Task: estimate the PET-OMat-S+D3(BJ) (machine-learned potential) result for a neutral Se-on-W antisite in WMoSSe3 (P3m1) (under -2% of biaxial strain in the (0001) plane, 24-atom cell, from the pure elements).
Answer: formation energy 5.13 eV